Calculated properties

crystal & space group & case & method & result & observed \\
\hline
Ta$_2$O$_5$ & C2, No. 5 & - & r2SCANh & theoretical band gap 3.69 eV & Ta2O5 (phase not stated): band gap 4.0 eV (approximate) \\
Pr2BC2 & I4/mmm & (110) surface & DFT (r2SCAN) & work function 2.47 eV & - \\